Task: estimate the r2SCAN result for BaCa2O3 (space group P-3m1).
Answer: size of the Ca NMR quadrupolar coupling C_Q 1.32 MHz and position of the highest-frequency peak in the calcium NQR spectrum 0.284 MHz

Q: What does r2SCAN give for Ge1 Li1 O4 Sc1 (space group Pnma)?
A: The size of the Sc NMR quadrupolar coupling C_Q is 15.5 MHz, the position of the highest-frequency peak in the scandium NQR spectrum is 3.23 MHz, the electric field gradient V_zz at Ge is -6.62 ×10²¹ V/m², the electric field gradient asymmetry η at the germanium nucleus is 0.94, the size of the Ge NMR quadrupolar coupling C_Q is 31.4 MHz and the position of the highest-frequency peak in the germanium NQR spectrum is 4.83 MHz.

Q: What does r2SCAN give for monoclinic NaSbS2 (space group C2/c)?
A: The size of the Sb NMR quadrupolar coupling C_Q is 321 MHz, the position of the highest-frequency peak in the antimony NQR spectrum is 87.7 MHz, the electric field gradient V_zz at S is 11.3 ×10²¹ V/m², the electric field gradient asymmetry η at the sulfur nucleus is 0.87, the size of the S NMR quadrupolar coupling C_Q is 18.9 MHz and the position of the highest-frequency peak in the sulfur NQR spectrum is 10.6 MHz.

Q: What does r2SCAN give for In4 Mg1 Ti2 (space group I4/mmm)?
A: The size of the Ti NMR quadrupolar coupling C_Q is 17.3 MHz, the position of the highest-frequency peak in the titanium NQR spectrum is 3.67 MHz, the electric field gradient V_zz at In is -18.0 ×10²¹ V/m², the electric field gradient asymmetry η at the indium nucleus is 0.99, the size of the In NMR quadrupolar coupling C_Q is 336 MHz and the position of the highest-frequency peak in the indium NQR spectrum is 51.3 MHz.

Task: estimate the r2SCAN result for Ti2Ta2C3 (space group C2/m).
Answer: size of the Ta NMR quadrupolar coupling C_Q 1357 MHz and position of the highest-frequency peak in the tantalum NQR spectrum 290 MHz

Task: estimate the r2SCAN result for Co1 Cu2 La8 (space group C2/m).
Answer: size of the Cu NMR quadrupolar coupling C_Q 20.3 MHz and position of the highest-frequency peak in the copper NQR spectrum 11.1 MHz

Q: What does r2SCAN give for Ba2Co2Ge2C (space group P-1)?
A: The size of the Co NMR quadrupolar coupling C_Q is 50.2 MHz, the position of the highest-frequency peak in the cobalt NQR spectrum is 10.6 MHz, the electric field gradient V_zz at Ge is -10.0 ×10²¹ V/m², the electric field gradient asymmetry η at the germanium nucleus is 0.53, the size of the Ge NMR quadrupolar coupling C_Q is 47.4 MHz and the position of the highest-frequency peak in the germanium NQR spectrum is 7.72 MHz.

Task: estimate the r2SCAN result for As1 Mg1 Zr1 (space group P4/nmm).
Answer: size of the Zr NMR quadrupolar coupling C_Q 20.2 MHz, position of the highest-frequency peak in the zirconium NQR spectrum 6.06 MHz, electric field gradient V_zz at As 4.17 ×10²¹ V/m², electric field gradient asymmetry η at the arsenic nucleus 0.00, size of the As NMR quadrupolar coupling C_Q 31.4 MHz and position of the highest-frequency peak in the arsenic NQR spectrum 15.7 MHz

Q: What does r²SCAN+rVV10 give for Bi1 Pd1 Sb1 (space group P4/nmm)?
A: The size of the Bi NMR quadrupolar coupling C_Q is 180 MHz, the position of the highest-frequency peak in the bismuth NQR spectrum is 30.0 MHz, the electric field gradient V_zz at Sb is -7.46 ×10²¹ V/m², the electric field gradient asymmetry η at the antimony nucleus is 0.00, the size of the Sb NMR quadrupolar coupling C_Q is 98.0 MHz and the position of the highest-frequency peak in the antimony NQR spectrum is 29.4 MHz.

Task: estimate the r2SCAN result for Ba2PdZn3Ga4 (space group P-4m2).
Answer: size of the Pd NMR quadrupolar coupling C_Q 162 MHz and position of the highest-frequency peak in the palladium NQR spectrum 48.7 MHz

Q: What does r2SCAN give for B2 O6 Sn1 Zn1 (space group R-3)?
A: The size of the O NMR quadrupolar coupling C_Q is 5.46 MHz and the position of the highest-frequency peak in the oxygen NQR spectrum is 1.56 MHz.

Q: What does r²SCAN+U give for CaCuCmO3Cl (space group P4/nmm)?
A: The size of the Cu NMR quadrupolar coupling C_Q is 41.7 MHz, the position of the highest-frequency peak in the copper NQR spectrum is 20.8 MHz, the electric field gradient V_zz at Cl is 0.24 ×10²¹ V/m², the electric field gradient asymmetry η at the chlorine nucleus is 0.01, the size of the Cl NMR quadrupolar coupling C_Q is 0.472 MHz and the position of the highest-frequency peak in the chlorine NQR spectrum is 0.236 MHz.

Q: What does r²SCAN+rVV10 give for CsMnS2 (space group C2/c)?
A: The size of the Mn NMR quadrupolar coupling C_Q is 2.57 MHz, the position of the highest-frequency peak in the manganese NQR spectrum is 0.751 MHz, the electric field gradient V_zz at S is -6.34 ×10²¹ V/m², the electric field gradient asymmetry η at the sulfur nucleus is 0.25, the size of the S NMR quadrupolar coupling C_Q is 10.6 MHz and the position of the highest-frequency peak in the sulfur NQR spectrum is 5.38 MHz.

Task: estimate the r²SCAN+rVV10 result for La6BiAs2Te3 (space group C2/m).
Answer: size of the As NMR quadrupolar coupling C_Q 7.32 MHz and position of the highest-frequency peak in the arsenic NQR spectrum 4.04 MHz

Q: What does r²SCAN+rVV10 give for Y6SbTe3S2 (space group C2/m)?
A: The size of the S NMR quadrupolar coupling C_Q is 0.257 MHz and the position of the highest-frequency peak in the sulfur NQR spectrum is 0.135 MHz.

Q: What does r2SCAN give for B4 Ce1 Co4 (space group P4_2/nmc)?
A: The size of the B NMR quadrupolar coupling C_Q is 0.448 MHz and the position of the highest-frequency peak in the boron NQR spectrum is 0.229 MHz.